Simulation summary

Ge(110), with one H on each top Ge atom, etch step (*Ge)(*GeH)2GeH + NF2(g) → (*Ge)(*GeH)2Ge• + NHF2(g) (NF2• taking H), 1.36 nm² cell / transition-state theory on HSE06-D3(BJ)//r²SCAN+rVV10 with a ωB97M-V cluster correction (remark: r2SCAN+rVV10 missed its lab check on barriers; semilocal DFT tends to lower or remove radicals' barriers) / log10 of the rate of crossing the barrier in s⁻¹ (from the gas at 1 Torr, per free site, 25 °C) -4.2 / log10 of the rate of crossing the barrier in s⁻¹ (from the gas at 1 Torr, per free site, 250 °C) -1.3 / log10 of the rate of crossing the barrier in s⁻¹ (from the gas at 1 Torr, per free site, 600 °C) 0.5 / log10 of the rate constant of crossing the barrier in s⁻¹ (from the adsorbed state, 25 °C) 4.4
hydroxylated anatase TiO₂(001), OH_t density = 4.7 nm⁻² (t = terminal), reaction O-H* + Zr(NMe2)4 → O-Zr(NMe2)3* + HNMe2 (first ligand exchange), 1.28 nm² supercell / r²SCAN+rVV10 (remark: this method missed its lab check on barriers; no saddle was found; other bonds change too) / overall barrier (largest rise from any state to a later one, desorption included) 1.03 eV
Ge on Si's site near the interface of SiO2 on Si0.75Ge0.25(001) strained to Si, distance to interface 1 = 1.2 Å, in a-SiO₂, O coordination number 4 / TASK (remark: one site in one model; shallow levels aren't counted) / stable charge across the gap of Si0.75Ge0.25 0.00 e
reaction Ir(C2H4)2(Cp)* → Ir(C2H4)2* + (Cp)* on Ir(111) precovered with 5.6 NH per nm², supercell area of 1.61 nm² / rev-vdW-DF2 (remark: this method missed its lab check on clean surfaces' barriers; counts from the reactant's rearranged layer; the search may have missed a lower arrangement of the layer; a lower path, on which other bonds change too, may exist; the saddle is mainly another motion than the bond's breaking) / energy of the transition state relative to the gas-phase reactant 0.90 eV